GaN, Mg_Ga-In_Ga complex, charge -1, atom: Mg with 4 N at 2.02 to 2.04 Å, part of the defect; r²SCAN; Mg Bader charge q (ground state) 1.62 e